Calculated properties

CsRbPdC2 (cesium rubidium palladium carbide) in P3m1 by GGA-PBEsol → me* 0.49 m_e
RbCNS in Pbcm by DFT-LDA (remark: doubtful) → me* 1.17 m_e
Rb2SrCaAsP in Pm, +1.5% strain applied along the [100] axis by GGA-PBEsol → me* 0.23 m_e
hafnium dioxide in Pca21 by BLYP → me* 1.94 m_e
SnS2 in Fd-3m, at 2 GPa by HSE06 hybrid DFT → me* 0.39 m_e
Ga4Se3S in Cm, sheared by +2.25% between the [010] and [100] axes by rev-vdW-DF2 → me* 0.12 m_e
C17H22B10 in P-1 by HSE06+D3(BJ) (remark: doubtful: the cell isn't fully relaxed) → me* 5.38 m_e
Ca10N4SeS3 in P1 by HSE12s+SOC → me* 0.35 m_e
Cs2HfBr5I in I4mm, biaxially strained by +2% in the (110) plane, cell otherwise fixed by HLE17 (remark: doubtful) → me* 2.89 m_e
C6H14F2N2O10Sn2 in P-1, at 3 GPa by sX-LDA (remark: doubtful) → me* 1.69 m_e
Ag2MnSnS4 (silver manganese tin sulfide) in I-4 by DFT-LDA (remark: doubtful: the gap is so narrow that the bands may be inverted) → me* 0.13 m_e
α-trisilicon tetranitride in P31c, sheared by +5.4% between the [0001] and [11-20] axes by GFN1-xTB (tight binding) → me* 0.96 m_e [measured: Si3N4 (amorphous): electron mass 0.5 m_e (film, approximate value)]
lead zirconate titanate 50/50 in Pmm2, (001) in-plane biaxial strain of -1.5% by DFT-LDA (remark: doubtful) → me* 0.90 m_e
InAl3P3Sb in Pmm2, -1% strain applied along the [001] axis by DFT-LDA (remark: doubtful) → me* 0.25 m_e
GaSbAl4N2P4 in Cm by r2SCAN meta-GGA → me* 0.35 m_e
SiSSe in P21/c, +1% uniaxial strain along [001] by DFT-LDA → me* 0.61 m_e